Simulation summary

alpha-cristobalite-like CO2 [P41212] / GLLB-SC (remark: doubtful) / effective mass of electrons 1.24 m_0
SnSi3O8 [C2] / PBE / effective mass of electrons 0.80 m_0
PbGe2Te2Se [P1, #1] / LDA / effective mass of electrons 0.28 m_0
W2MoS5Se [Cm, #8], uniaxial strain ∥ [010]: +1% / GFN1-xTB (tight binding) (remark: doubtful) / effective mass of electrons 1.03 m_0
HfSn3O8 [I-42m], on the lattice of HfZr3O8 / GLLB-SC / effective mass of electrons 0.29 m_0
Mg3Be3Zn2S8 [C2/m], at 8 GPa / PBE / effective mass of electrons 0.38 m_0
Sc2InGaO6 [R3, #146], uniaxial strain ∥ [1-100]: -1.5% / r²SCAN / effective mass of electrons 0.44 m_0
ordered Ta1.5Nb0.5O5 [Amm2, #38], (001)-plane biaxial strain: -3.6% / WC / effective mass of electrons 1.26 m_0
Pb4SSeTe2 [P2/m, #10] / PBE (remark: doubtful) / effective mass of electrons 0.14 m_0
zincblende gallium mononitride, uniaxial strain ∥ [001]: +0.75% / PBE / effective mass of electrons 0.14 m_0; vs measured: unstrained GaN (zincblende, F-43m): electron mass 0.15 m_e
β-tetrabromogermane, pressurized to 3 GPa / rev-vdW-DF2 (remark: doubtful) / effective mass of electrons 2.15 m_0
ZnPbZr2S6 [Pmm2] / PBEsol / effective mass of electrons 0.65 m_0